Q: What does r²SCAN give for TaRh (space group P4/nmm)?
A: The E_form is -0.4 eV/atom.

Q: What does PET-OMat-S (machine-learned potential) give for a (100)-oriented Fe₃Ni₇ surface (space group C2/m) (12.4 Å film)?
A: The surface energy σ is 2.4 J/m^2.

Q: What does HSE12s give for a (110)-oriented La₉Ga₄ surface (space group I4/m) (8.6 Å film) (remark: doubtful: it includes the strain energy of another functional's geometry)?
A: The surface energy σ is 1.0 J/m^2.

Task: estimate the N12 result for a W substitutional on Hf (WHf) in Hf₂MoPt (space group P4/mmm) (1 in 16).
Answer: N(E) within ~0.4 eV of E_F 0.665 states/eV per atom